DFT results

formula; symmetry; system; method; remark; net spin moment [Bohr magnetons per atom]
AuNi; P4/nmm, no. 129; (101) surface, 10.4 Å film; GGA-PBEsol; -; 0.28
Ni2Fe3; Pmna, no. 53; (001) surface, 11.3 Å film; GGA-PBEsol; -; 1.83
VHf2Se6; R-3, no. 148; -; LDA; -; 0.13
OsRuK2O2Cl8; P-1, no. 2; -; HSE06+D3(BJ); -; 0.14
FeW2B2; P4/mbm, no. 127; -; r²SCAN; -; 0.42
KRuO3; P21/c; (010) surface, 8.2 Å film; r²SCAN+D3(BJ)-ATM; -; 0.20
LaMoO4; I41/amd; -; GGA-PBEsol; -; 0.16
FeCo5Pd2; P3m1; -; HSE12; doubtful: the cells may be in different spin or electronic states, so their differences needn't come from the stated change; 1.77
Ni4Co2Fe; Cm, no. 8; -; LDA (VWN); -; 1.17
Co2Pd4NiPt; Pm; -; GGA-PBEsol; -; 0.76
MoRhCo2; P3m1; (11-20) surface, 4.0 Å film; GGA-PBEsol; -; 0.94
NiFe2As; I4/mmm, no. 139; -; BLYP; -; 1.33
Fe3S; I-4, no. 82; (100) surface, 8.9 Å film; GAM; -; 1.97
PdGdSb; -; (10-10) thin film, about 8 Å thick, with Au for the outermost Pd; HSE03; -; 2.45
CuAg2Co2; C2/m, no. 12; (001) surface, 16.6 Å film; GGA-PBEsol; -; 0.67
NiFeMn2; I-4m2, no. 119; (100) surface, 7.0 Å film; GGA-PBEsol; doubtful; 1.33